Calculated properties

| Compound | Symmetry | System | Method | Remark | Result |
|---|---|---|---|---|---|
| HfZrO4 | Pc | W on Hf's site next to a vacancy of Hf, polar orthorhombic phase, Hf and Zr in alternate (001) planes, charge -3, spin 1/2, about C1 symmetry, nucleus: Hf with 7 O at 2.07 to 2.21 Å, 3.75 Å from the atom with the most spin | DD-PBE0 on HSE06 geometries | - | atomic spin population (Voronoi partitioning) 0.002 electrons |
| monoclinic hafnium dioxide | - | Sc_Hf-Li_i complex, charge +1, spin 1/2, about C1 symmetry, nucleus: Hf with 7 O at 2.04 to 2.21 Å, 2.21 Å from the atom with the most spin | DD-PBE0 on HSE06 geometries | - | atomic spin population (Voronoi partitioning) -0.011 electrons |
| wurtzite aluminium nitride | - | Y_Al-Zr_Al complex, charge 0, spin 1/2, about Cs symmetry, nucleus: Al with 4 N at 1.86 to 1.90 Å, 3.21 Å from the atom with the most spin, mean of 2 alike | DD-PBE0 on HSE06 geometries | - | atomic spin population (Voronoi partitioning) 0.007 electrons |
| InGaZnO4 | P2/m | Li on Zn's site next to W on In's site, Ga and Zn ordered in rows, charge 0, spin 1, on the In site with 6 O at a mean 2.19 Å, about C1 symmetry, nucleus: W with 6 O at 1.98 to 2.13 Å, part of the defect and with the most spin | r2SCAN on HSE06 geometries | sensitive to the k-mesh | atomic spin population (Voronoi partitioning) 1.485 electrons |
| rutile tin(IV) oxide | - | Os_Sn center, charge +3, spin 1/2, about D2h symmetry, nucleus: Os with 6 O at 1.85 to 1.89 Å, part of the defect and with the most spin | r2SCAN on HSE06 geometries | - | atomic spin population (Voronoi partitioning) 0.626 electrons |
| monoclinic zirconium oxide | P2_1/c | Ga_Zr-Hf_Zr complex, charge 0, spin 1/2, about C1 symmetry, nucleus: Hf with 7 O at 2.04 to 2.27 Å, part of the defect, 5.76 Å from the atom with the most spin | DD-PBE0 on HSE06 geometries | a lower, rearranged state exists | atomic spin population (Voronoi partitioning) 0.000 electrons |
| alpha-quartz SiO2 | P3221 | Re on Si's site, charge 0, spin 1/2, about C2 symmetry, nucleus: Si with 4 O at 1.61 to 1.62 Å, 3.11 Å from the atom with the most spin, mean of 2 alike | DD-PBE0 on HSE06 geometries | - | atomic spin population (Voronoi partitioning) 0.005 electrons |
| ZB indium monophosphide | - | O_P-S_P complex, charge +1, spin 1/2, about Cs symmetry, nucleus: In with 4 P at 2.55 to 2.58 Å, 4.39 Å from the atom with the most spin, mean of 2 alike | DD-PBE0 on HSE06 geometries | this charge is never the stable one | atomic spin population (Voronoi partitioning) 0.012 electrons |
| periclase (magnesium monoxide) | - | Hf_Mg center, charge 0, spin 1, about C2h symmetry, nucleus: Hf with 6 O at 2.19 to 2.22 Å, part of the defect and with the most spin | DD-PBE0 on HSE06 geometries | - | atomic spin population (Voronoi partitioning) 1.174 electrons |
| diamond (carbon) | - | Be_C-V_C complex, charge -2, spin 1, about C3v symmetry, nucleus: C with 4 C at 1.51 to 1.55 Å, 1.51 Å from the atom with the most spin, mean of 6 alike | r2SCAN on HSE06 geometries | - | atomic spin population (Voronoi partitioning) 0.001 electrons |
| orthorhombic disilicon dinitride oxide (Si2N2O) | Cmc2_1 | Al_Si-O_N complex, charge +1, spin 1/2, about C1 symmetry, nucleus: Si with 1 O at 1.60 Å and 3 N at 1.70 to 1.76 Å, 1.76 Å from the atom with the most spin | HSE06 | - | atomic spin population (Voronoi partitioning) -0.006 electrons; atomic s spin population ρ_s (PAW sphere) -0.003 electrons; integrated p spin density inside the atomic PAW sphere -0.009 electrons |
| zinc blende Si0.5Ge0.5 | F-43m | B_Si-F_i complex, an ordered alloy, charge -1, spin 1/2, about C3v symmetry, nucleus: Si with 4 Ge at 2.39 to 2.40 Å, 5.55 Å from the atom with the most spin, mean of 3 alike | HSE06 | this charge is never the stable one; probably depends on the cell's size | atomic spin population (Voronoi partitioning) 0.024 electrons; atomic s spin population ρ_s (PAW sphere) 0.004 electrons; integrated p spin density inside the atomic PAW sphere 0.008 electrons |
| zinc blende gallium monoarsenide | F-43m | B_Ga-O_As complex, charge 0, spin 1/2, about C3v symmetry, nucleus: Ga with 4 As at 2.45 to 2.47 Å, 3.61 Å from the atom with the most spin, mean of 3 alike | HSE06 | this charge is never the stable one | atomic spin population (Voronoi partitioning) 0.040 electrons; atomic s spin population ρ_s (PAW sphere) 0.019 electrons; integrated p spin density inside the atomic PAW sphere 0.017 electrons; atomic d spin population ρ_d (PAW sphere) 0.003 electrons |
| 4H-SiC | P63mc | As on Si's site next to vanadium (V, which isn't a vacancy) on Si's site, 4H polytype, charge +1, spin 1/2, on the hexagonal site of Si and the quasi-cubic site of Si, about Cs symmetry, nucleus: Si with 4 C at 1.86 to 1.89 Å, 3.11 Å from the atom with the most spin, mean of 2 alike | PBEsol on HSE06 geometries | - | atomic spin population (Voronoi partitioning) 0.011 electrons |
| zinc blende gallium monophosphide | F-43m | Si_Ga-V_Ga complex, charge +1, spin 3/2, about Cs symmetry, nucleus: P with 4 Ga at 2.36 to 2.37 Å, 3.79 Å from the atom with the most spin | HSE06 | the ground state is unsure | atomic spin population (Voronoi partitioning) 0.047 electrons; atomic s spin population ρ_s (PAW sphere) 0.002 electrons; integrated p spin density inside the atomic PAW sphere 0.028 electrons |
| diamond-cubic germanium | Fd-3m | C_Ge-H_i complex, at the measured lattice, charge 0, spin 1/2, about C3v symmetry, nucleus: Ge with 1 H at 2.17 Å and 3 Ge at 2.41 to 2.42 Å, with the most spin | HSE06 | - | atomic spin population (Voronoi partitioning) 0.444 electrons; atomic s spin population ρ_s (PAW sphere) 0.026 electrons; integrated p spin density inside the atomic PAW sphere 0.267 electrons; atomic d spin population ρ_d (PAW sphere) -0.001 electrons |
| HfSiO4 | I41/amd | F on O's site next to a vacancy of O, charge 0, spin 1/2, about Cs symmetry, nucleus: Si with 2 O at 1.69 Å, with the most spin | PBEsol on HSE06 geometries | this charge is never the stable one | atomic spin population (Voronoi partitioning) 0.383 electrons |
| zircon (ZrSiO4) | - | Y_Zr-Y_Zr complex, charge -1, spin 1/2, about Cs symmetry, nucleus: Y with 8 O at 2.17 to 2.39 Å, part of the defect, 2.34 Å from the atom with the most spin | HSE06 | - | atomic spin population (Voronoi partitioning) -0.004 electrons; atomic s spin population ρ_s (PAW sphere) -0.001 electrons; integrated p spin density inside the atomic PAW sphere -0.004 electrons; atomic d spin population ρ_d (PAW sphere) -0.006 electrons |
| cubic yttrium(III) oxide | - | N_O-V_O complex, charge 0, spin 1/2, about C1 symmetry, nucleus: Y with 5 O at 2.22 to 2.30 Å, with the most spin | DD-PBE0 on HSE06 geometries | - | atomic spin population (Voronoi partitioning) 0.236 electrons |
| diamond cubic elemental silicon | - | Pt_Si-Se_Si complex, charge +1, spin 1/2, about C1 symmetry, nucleus: Si with 4 Si at 2.35 to 2.36 Å, 5.97 Å from the atom with the most spin | DD-PBE0 on HSE06 geometries | sensitive to the k-mesh | atomic spin population (Voronoi partitioning) 0.028 electrons |
| β-gallia | - | Pd_Ga center, charge -1, spin 1, on the Ga site with 6 O at a mean 2.00 Å, about Cs symmetry, nucleus: Ga with 4 O at 1.84 Å, 3.29 Å from the atom with the most spin | r2SCAN on HSE06 geometries | - | atomic spin population (Voronoi partitioning) 0.000 electrons |
| rutile GeO2 | P42/mnm | vanadium (V, which isn't a vacancy) on Ge's site, charge 0, spin 1/2, about D2h symmetry, nucleus: V with 6 O at 1.91 to 1.92 Å, part of the defect and with the most spin | PBEsol on HSE06 geometries | - | atomic spin population (Voronoi partitioning) 0.944 electrons |
| wurtzite gallium mononitride | - | Be_Ga-Fe_Ga complex, charge -1, spin 5/2, about C1 symmetry, nucleus: Fe with 4 N at 1.95 to 1.99 Å, part of the defect and with the most spin | r2SCAN on HSE06 geometries | - | atomic spin population (Voronoi partitioning) 3.992 electrons |
| beta-trisilicon tetranitride | - | Se_N center, charge -2, spin 1/2, on the N site with 3 Si at a mean 1.74 Å, about C1 symmetry, nucleus: Si with 4 N at 1.69 to 1.75 Å, 5.53 Å from the atom with the most spin | HSE06 | this charge is never the stable one | atomic spin population (Voronoi partitioning) 0.005 electrons; atomic s spin population ρ_s (PAW sphere) 0.002 electrons; integrated p spin density inside the atomic PAW sphere 0.002 electrons |